Calculated properties

Q: What does SevenNet-0 (machine-learned potential) give for V3Ta2NbC6 (space group P4mm)?
A: The B_0 is 320 GPa.

Q: What does GGA-PBEsol give for Sr4YSc7O16 (space group Pm)?
A: The B_0 is 149 GPa.

Task: estimate the GGA-PBEsol result for Ba2TaNbO7 (space group Cm).
Answer: B_0 55 GPa

Task: estimate the HSE result for AgY2Sc (space group P4/mmm).
Answer: B_0 51 GPa

Q: What does r²SCAN give for InGa2AlSb4 (space group I-4)?
A: The B_0 is 52 GPa.

Task: estimate the GGA-PBEsol result for Ru2GeGa (space group P4/mmm).
Answer: B_0 231 GPa

Q: What does r²SCAN give for thortveitite-type Cd2V2O7?
A: The B_0 is 95 GPa.

Task: estimate the GGA-PBEsol result for V4CrFe (space group P4/mmm).
Answer: B_0 233 GPa

Task: estimate the GGA-PBEsol result for RbCsSc2S4 (space group P-6m2).
Answer: B_0 51 GPa

Task: estimate the GGA-PBEsol result for Ca3Al2GaSi2NbO14 (space group C2).
Answer: B_0 108 GPa

Task: estimate the GGA-PBEsol result for Sc2HfCu2 (space group P-3m1).
Answer: B_0 90 GPa

Task: estimate the GGA-PBEsol result for KNaGe2H6 (space group Pm).
Answer: B_0 13 GPa

Q: What does GGA-PBEsol give for SrZrP2O8 (space group C2/m)?
A: The B_0 is 63 GPa.

Task: estimate the GGA-PBEsol result for stannite-type Cu2ZnSiSe4.
Answer: B_0 74 GPa

Task: estimate the HSE06+D3(BJ) result for Cr3S2 (space group I4/mmm).
Answer: B_0 112 GPa

Task: estimate the GGA-PBEsol result for Ti2Mo2Cu (space group I4/mmm).
Answer: B_0 182 GPa